V_O with 2 added F near the a-Al$_2$O$_3$/a-InGaZnO$_4$ interface, 2.4 Å from interface 1 on the amorphous InGaZnO$_4$ side | r2SCAN (remark: one site in one model; a nearby site is lower; a lower state of another sort isn't counted; a lower structure may be missing; not checked against measurements) | E$_{bind}$ (>0 if bound) with respect to 2 separate F_i at 6.3 Å inside a-InGaZnO$_4$, E$_F$ at the a-InGaZnO$_4$ valence-band maximum 0.91 eV | interstitial-F binding energy (positive if bound) relative to 2 separate F_i 6.3 Å into amorphous InGaZnO$_4$, Fermi energy at the a-InGaZnO$_4$ gap center 2.46 eV